Formula, Symmetry, Case, Functional, Remark, Result, lab value
Co1 Ni4 Pt3, Imm2, +1% biaxial strain parallel to (100), PET-OMat-S (machine-learned potential), -, volume per atom 12.8 Å3/atom, -
güggenite (MgCu₂O₃), -, "[100] axis strained by +1%, remaining dimensions unchanged", DFT-r2SCAN, "doubtful: the average over energy may be far from the value at the Fermi level itself, and can even change the other way", mean density of states in a window of roughly ±0.4 eV centred on E_F 0.353 states/eV per atom, -
Ge1 Ir2 Si1 Zr1, I4mm, "[001] axis strained by -4.5%, remaining dimensions unchanged", SOGGA11, -, mean density of states in a window of roughly ±0.4 eV centred on E_F 0.371 states/eV per atom; E_strained − E_unstrained 38.58 meV atom⁻¹; tension-positive uniaxial stress -17.30 GPa, -
Be1 N2 O1 Zn3, P4/mmm, -, DFT-HSE06, -, mean density of states in a window of roughly ±0.2 eV centred on E_F 0.016 states/eV per atom; Hill-averaged shear modulus G_H 45.99 GPa; Hill Young's modulus E_H 125.5 GPa; elastic modulus C11 280.3 GPa; elastic modulus C12 69.08 GPa; elastic modulus C13 102.7 GPa, -
Cs1 O4 Rb2 Rh1, I4̄m2, [001] axis strained uniaxially by -3%, mBEEF, -, net magnetization 0.25 μ_B/atom, -
Cl1 Fe1 O4 W1, Pmmn, 90° spin spiral, DFT-HSE06, -, largest local spin magnetic moment μ_spin 4.189 μB; total energy with respect to the ferromagnetically initialised state -2.986 meV per Fe atom, -
La3 Ru1 Sn1, Pm3̄m, P = 1 GPa, DFT-PBEsol, -, computed energy band gap 0.00 eV, -
Ag1 As2 Sc3 Te2, P4̄m2, -, DFT-r2SCAN, doubtful, effective mass of electrons 1.09 m_e, -
In1 Ni4 Sb1 Sn2, Pmm2, -, DFT-PBEsol, -, mean density of states in a window of roughly ±0.2 eV centred on E_F 0.516 states/eV per atom; Hill-averaged shear modulus G_H 46.90 GPa; Hill Young's modulus E_H 125.1 GPa; Poisson's ratio (Hill) 0.333; polycrystalline longitudinal sound velocity 4.513 km/s; isotropic aggregate V_S 2.256 km/s, -
Zr2FeCo2, Immm, -, SevenNet-l3i5 (machine-learned potential), -, ΔE_f -0.28 eV per atom, -
LaY3Ag2, P4/mmm, "+3.6% uniaxial strain along [110], other dimensions held", BEEF-vdW, -, computed energy band gap 0.00 eV, -
Bi1 Ca2 O6 Os1, R3̄, -, MACE-MPA-0 (machine-learned potential), -, elastic modulus C44 45.68 GPa; Poisson's ratio (Hill) 0.325; polycrystalline longitudinal sound velocity 5.123 km/s; isotropic aggregate V_S 2.610 km/s; Debye temperature (elastic) 361.5 K, -
S4 Sn1 Te1, P1̄, -1% biaxial strain parallel to (100), SevenNet-l3i5+D3(BJ) (machine-learned potential), -, E_strained − E_unstrained 0.947 meV atom⁻¹; avg. in-plane stress (+ = tension) -0.668 GPa, -
Mg1 O6 Ta1 V1, Cm, -, MVS, doubtful, effective mass of electrons 3.31 m_e, -
lead(II) zirconate (PbZrO₃), Amm2, [001] axis strained uniaxially by -1.5%, DFT-HSE06, -, distance from Zr to its farthest first-shell neighbor 2.194 angstrom; avg. transverse strain ε_T 0.366 %, -
magnesium germanium diphosphide (MgGeP₂), I4̄2d, P = 1.5 GPa, DFT-HSE06, -, lattice constant a 5.723 angstrom; lattice parameter c 10.51 angstrom; D_calc 3.065 g cm⁻³; mean NN distance 2.366 angstrom; min. P–1NN distance 2.315 angstrom; distance from P to its farthest first-shell neighbor 2.518 angstrom, "MgGeP2 (sphalerite, F-43m) at ambient pressure: density = 2.92 g/cm³ (298 K, X-ray)"